Crystal  Symmetry  Case  Functional  Remark  Result
GaN  -  Fe-Ge pair (Fe_Ga–Ge_Ga), charge 0, spin 2, about C1 symmetry, nucleus: Ga with 4 N at 1.92 to 1.96 Å, 3.15 Å from the atom with the most spin, the lower in isotropic coupling's size of 2 such  PBEsol on HSE06 geometries  the isotropic part lacks core polarization  A_iso(⁶⁹Ga) 14.1 MHz; axial hyperfine coupling constant b of ⁶⁹Ga (with A∥ = a + 2b) 0.90 MHz
the (112)[1-10] symmetric tilt grain boundary in C11b WSi2  -  pulled along its normal at 0 K with the lateral lattice held, 42-site bicrystal 4.5 Å across at its narrowest with boundaries 14 Å apart  PBEsol  not checked against measurements  relative change in ideal tensile strength versus bulk loaded along the same direction in the primitive cell -25.2 %
bare CoO(100)  -  reaction Co* + 2 HCl(g) + NH3(g) → Co vacancy holding 2 H + CoCl2(NH3)(g) at a top Co atom (originally bonded to 5 O), 1.42 nm² cell  RPBE//r2SCAN+rVV10  not checked against measurements; a structure isn't fully relaxed  overall reaction energy per atom removed -1.57 eV
clean ZrN(100) surface after uptake of 9.5 O atoms/nm²  -  removal of one surface atom as NO(g), 0.84 nm² surface cell  RPBE//r2SCAN+rVV10  not checked against measurements; a rebuilt layer, which a real surface needn't reach; an upper bound; the slab may be too thin  removal energy at the easiest site found, with any ligands taken from the surface 7.49 eV
amorphous-phase Sc₂O₃  -  one Ar atom, lowest-energy site in one cell, centered 2.08 Å from the nearest atom of the pristine glass, shortest contact Ar–O 2.66 Å  r2SCAN on r2SCAN+rVV10 geometries  not checked against measurements; a learned potential made the glass; bonds of the glass change  E_sol (vs. free gas, < 0 if bound) 1.45 eV
amorphous oxide with a metal composition of In:Ga:Zn = 3:1:2  -  Zn atom (bonded to 4 O; 2.97 Å from the defect) at an O vacancy (charge 0; the missing O was bonded to 3 In and 1 Ga; nearest metals In at 1.5 Å, Ga at 1.8 Å, In at 2.3 Å, In at 2.4 Å and Zn at 3.0 Å)  r2SCAN  such values missed their lab check; a learned potential made the glass; it may ionize in a larger cell  zinc-67 quadrupolar coupling C_Q 26.7 MHz; ηQ 0.56
HfZrO4  Pc  C on O's site next to Ta on Hf's site, polar orthorhombic phase, Hf and Zr in alternate (001) planes, charge 0, spin 1/2, on the O site with 2 Hf and 1 Zr at a mean 2.11 Å, about C1 symmetry, nucleus: Zr with 6 O at 2.04 to 2.30 Å and 1 C at 2.26 Å, 2.26 Å from the atom with the most spin  r2SCAN on HSE06 geometries  not checked against measurements; this charge is never the stable one; the sign means little, as η is near 1  ⁹¹Zr nuclear quadrupole coupling constant (NQCC) 15.2 MHz
single H at an O vacancy in amorphous In-Ga-Sn-Zn-O with atomic ratio In:Ga:Sn:Zn = 2:1:1:2  -  site-averaged  HSE06 (relaxed in HSE06)  a learned potential made the glass; not checked against measurements; in r2SCAN it would probably ionise first at some sites  lowest saddle-point energy relative to the metal-bound H state for a single hop to a hydroxyl, q = +1 1.31 eV
SiH3 adsorbed on Si-terminated CoSi2(111) precovered with 2.7 Me-amd per nm²  -  1.49 nm² cell, Me-amd: N,N'-dimethylacetamidinate  r2SCAN+rVV10//rev-vdW-DF2  the same calculation in rev-vdW-DF2 missed its lab check on clean surfaces; the layer has a lower arrangement that the search missed; the clean surface's cell may differ in width  ΔE_ads relative to the clean surface (positive = weaker adsorption) -0.07 eV
gaseous Ti(SiMe3)(OMe)3  -  name: trimethoxo(trimethylsilyl)titanium  binary-encounter-Bethe (BEB) theory on Hartree-Fock orbitals with an ωB97M-V threshold  not checked against measurements  total EI cross section (8 eV) 0.0738 Å²; total EI cross section (10 eV) 0.522 Å²; total EI cross section (12 eV) 1.07 Å²; total EI cross section (15 eV) 3.37 Å²; total EI cross section (20 eV) 9.28 Å²; total EI cross section (30 eV) 18.4 Å²
HfO₂:(Y,Nb) in the polar Pca2₁ phase, on 6.25% and 6.25% of cation sites respectively  -  (001) thin film, in-plane biaxial strain -2%, one Hf₂₈Y₂Nb₂O₆₄ quasirandom supercell, homogeneous ferroelectric switching along the Pbcm path in which O²⁻ penetrates the cation planes  HSE06 on r2SCAN+rVV10 geometries  not checked against measurements  polarisation switching barrier 158.1 meV per formula unit
amorphous SiO₂ bearing OH, reconstructed and then loaded with 0.7 HCl per square nanometre  -  recoil ejection of H from the surface, kick along the outward normal to the H atom and not to its ligands, which has 1 H-Cl bond to the surface or its ligands and lies 0.71 Å below the highest atom, 1.45 nm² cell at 0 K  r2SCAN molecular dynamics  not checked against measurements; a learned potential made the glass  Eth for recoil ejection 5.93 eV; minimum recoil energy for ejection over the removal energy at frozen geometry 1.26
transition state of the gas-phase protolysis PtH(CH3)(cod) + H2 → PtH2(cod) + CH4  -  singlet path, step 1 of 2; cod: 1,5-cyclooctadiene  ωB97X-D3(BJ)  -  interatomic distance R(Pt-C) for the bond cleaved during the reaction 2.17 angstrom; Pt–C Mayer BO (bond cleaved in the reaction) 0.80; length of the H-H bond cleaved in the reaction 1.08 angstrom; Mayer bond order of the H-H bond cleaved in the reaction 0.41; Pt–H distance (bond formed in the reaction) 1.67 angstrom; Mayer bond order of the Pt–H bond formed in the reaction 0.50
the reaction 4 Ti(CH3)Cl3(g) → Ti(s) + 3 TiCl4(g) + 4 CH3(g)  -  -  CCSD(T) with measured sublimation enthalpies  -  reaction enthalpy ΔH at T = 298 K 6.82 eV
amorphous phase of InGaZnO₄ (270 K/ps quench)  -  In atom (neighbours O at 2.07, 2.08, 2.10, 2.20 and 2.26 Å; nearest metal Zn at 2.91 Å; 4.96 Å from the defect) at an O vacancy holding one H (charge 0; as H on metal; the missing O was bonded to 1 In and 3 Zn; nearest metals Zn at 1.9 Å, Zn at 2.1 Å, Zn at 2.3 Å, In at 2.5 Å and Ga at 3.7 Å)  r2SCAN  a learned potential made the glass; the structure isn't a minimum in HSE06; this form is never the stable one in HSE06  local s spin magnetization inside the PAW sphere 0.003 electrons; np↑ − np↓ within the atomic PAW sphere 0.005 electrons; on-site d spin population (PAW sphere) 0.002 electrons
reaction Rh(acac)(cod)* → Rh(cyclo[CH2CH2CHCHCH2CHCHCH])(acac)* + H* on Rh(100)  -  acac: acetylacetonate, cod: 1,5-cyclooctadiene  r2SCAN+rVV10//rev-vdW-DF2  the same calculation in rev-vdW-DF2 missed its lab check  Ea from the adsorbed reactant 0.47 eV; transition-state energy relative to the gas-phase reactant -3.53 eV